DFT results

r²SCAN+rVV10 run on Ba2Pt in P-3m1 finished: wavelength of the reflectance dip = 420 nm, reflectivity at the dip = 16 %
r2SCAN meta-GGA run on NiSn in P63/mmc finished: wavelength of the reflectance dip = 440 nm, reflectivity at the dip = 46 %
r2SCAN meta-GGA run on CaLa3Zn2 in P4/mmm finished: wavelength of the reflectance dip = 560 nm, reflectivity at the dip = 59 %
r2SCAN meta-GGA run on La2MgInN in P4/mmm finished: wavelength of the reflectance dip = 720 nm, reflectivity at the dip = 47 %
r2SCAN meta-GGA run on Li2Sc2PdPtAl2 in P-4m2 finished: wavelength of the reflectance dip = 390 nm, reflectivity at the dip = 38 %
r2SCAN meta-GGA run on Y2Ge3 in P4/mbm finished: wavelength of the reflectance dip = 410 nm, reflectivity at the dip = 49 %
r²SCAN+rVV10 run on SrScSb in P4/nmm finished: wavelength of the reflectance dip = 620 nm, reflectivity at the dip = 25 %
r2SCAN meta-GGA run on ScZrFeRu in F-43m finished: wavelength of the reflectance dip = 480 nm, reflectivity at the dip = 46 %
r2SCAN meta-GGA run on Co2TiSn in P6_3/mmc finished: wavelength of the reflectance dip = 520 nm, reflectivity at the dip = 50 %
r2SCAN meta-GGA run on Sc5InGe2 in I4/mcm finished: wavelength of the reflectance dip = 530 nm, reflectivity at the dip = 37 %
r2SCAN meta-GGA run on Hf6N in P-31c finished: wavelength of the reflectance dip = 620 nm, reflectivity at the dip = 49 %
r2SCAN meta-GGA run on Ca3Ni2Zn7 in R-3m finished: wavelength of the reflectance dip = 610 nm, reflectivity at the dip = 61 %
r2SCAN meta-GGA run on CaNi2AsP in I4mm finished: wavelength of the reflectance dip = 610 nm, reflectivity at the dip = 43 %
r2SCAN meta-GGA run on CaPtP in I4_1md finished: wavelength of the reflectance dip = 670 nm, reflectivity at the dip = 38 %
r2SCAN meta-GGA run on V3Ru in Fm-3m finished: wavelength of the reflectance dip = 440 nm, reflectivity at the dip = 58 %
r2SCAN meta-GGA run on TiTaMo in Cmcm finished: wavelength of the reflectance dip = 390 nm, reflectivity at the dip = 48 %
r2SCAN meta-GGA run on La2Ru2Cu in Immm finished: wavelength of the reflectance dip = 610 nm, reflectivity at the dip = 54 %
r2SCAN meta-GGA run on Sr2PtGa3 in Fmmm finished: wavelength of the reflectance dip = 390 nm, reflectivity at the dip = 26 %
r2SCAN meta-GGA run on Li8AuCd3 in Cm finished: wavelength of the reflectance dip = 420 nm, reflectivity at the dip = 56 %
r2SCAN meta-GGA run on TiFe3Co4 in Pmmm finished: wavelength of the reflectance dip = 480 nm, reflectivity at the dip = 55 %
r2SCAN meta-GGA run on EuPd2P2 in I4/mmm finished: wavelength of the reflectance dip = 700 nm, reflectivity at the dip = 42 %
r2SCAN meta-GGA run on Ti4Ir3Pd in Pmma finished: wavelength of the reflectance dip = 440 nm, reflectivity at the dip = 49 %
r2SCAN meta-GGA run on Pt2MnAl in P4/mmm finished: wavelength of the reflectance dip = 420 nm, reflectivity at the dip = 53 %
r2SCAN meta-GGA run on La3Ir2 in P-3m1 finished: wavelength of the reflectance dip = 730 nm, reflectivity at the dip = 31 %